First-principles data

With r²SCAN, we obtain for Ta4FeP (space group P4/mcc) an optical reflectivity at a wavelength of 589 nm of 53.76 % and a refractive index at 193 nm of 2.010.
Calculations on BaCa2Zn11 (space group Immm) (sheared by +3.38% between the [001] and [100] axes) with r²SCAN yield a N(E) within ~0.4 eV of EF of 0.332 states/eV per atom, a strain energy of 1.607 meV per atom and a shearing stress (τ) of 0.789 GPa.
With GFN1-xTB (tight binding), we obtain for Ir8Pt (space group I4/mmm) a minimum optical phonon frequency ω_min at the Γ point (imaginary modes negative) of 24.81 1/cm.
Calculations on tetragonal TiIr (sheared by +5.4% between the [001] and [100] axes) with r2SCAN+rVV10 yield a N(E) within ~0.2 eV of EF of 0.858 states/eV per atom, a mean Fermi velocity ⟨vF⟩ of 4.586 10⁵ m/s, a strain energy of 11.06 meV per atom and a shearing stress (τ) of 4.448 GPa.
Calculations on YSc4AlN6 (space group P3m1) with MACE-MPA-0 (machine-learned potential) (remark: without LO-TO splitting) yield an ω_max(Γ) of 660 1/cm.
With HSE, we obtain for B27-TiB (biaxial ε∥ = -2.4%, (010) plane) a calculated band gap of 0.00 eV. Experiment gives unstrained TiB (Pnma) a band gap of 0 eV (a metal, no gap).
With r²SCAN, we obtain for MgCdTe2 (space group P-4m2) an elastic stiffness constant C33 of 48.89 GPa, an elastic stiffness constant C44 of 19.24 GPa, a Poisson's ratio (Voigt–Reuss–Hill average) of 0.341, a longitudinal wave velocity of the polycrystalline aggregate of 3.480 km s⁻¹, a shear sound speed (polycrystalline) of 1.708 km s⁻¹ and a Debye temperature from elastic constants of 175.4 K.
With GGA-PBEsol, we obtain for Sn4CSi3 (space group Amm2) (biaxial ε∥ = -0.5%, (001) plane) a calculated band gap of 0.00 eV.
Calculations on Pb3Be3S2Se4 (space group Cm) (+1.5% [010] uniaxial strain) with PBEsol+D3(BJ) yield a volume of 23.2 Å³ per atom.
Calculations on CaIr2In2 (space group I4/mmm) (started as I4/mmm) with r²SCAN yield an E_form of -0.41 eV/atom.
With GGA-PBEsol, we obtain for Ca2AlGaN2 (space group P4mm) an E_form of -0.86 eV/atom.
Calculations on W3Pb (space group Pm-3n) with GGA-PBEsol yield a volume of 17.1 Å³ per atom.